With r²SCAN, we obtain for Ni$_{2}$RuPd in P4/mmm an absolute value of eQV_zz/h at the ruthenium nucleus of 4.42 MHz, a max. NQR freq. (Ru) of 1.33 MHz, a V$_{zz}$ at the Pd nucleus of 1.74 ×10²¹ V/m², an EFG asymmetry parameter η at the Pd site of 0.00, an absolute value of eQV_zz/h at the palladium nucleus of 27.8 MHz and a max. NQR freq. (Pd) of 8.33 MHz.
Calculations on ZnIn$_{2}$Ga$_{2}$ in P4/mbm with r²SCAN yield an interband imaginary permittivity ε″ at 0.5 eV of 183, an interband imaginary permittivity ε″ at 0.75 eV of 127, an interband imaginary permittivity ε″ at 1 eV of 97, an interband imaginary permittivity ε″ at 1.25 eV of 54, an interband imaginary permittivity ε″ at 1.5 eV of 37 and an interband imaginary permittivity ε″ at 2 eV of 20.